Simulation summary

crystal & symmetry & case & functional & remark & result \\
\hline
VCo₅ & No. 65 & (100) slab, 8.7 Å slab & SCAN+rVV10 & doubtful & WF 4.4 eV \\
Ba₃In₂As₄ & No. 12 & (110) slab, 12.5 Å slab & GGA-PBEsol & - & ionization energy 3.6 eV \\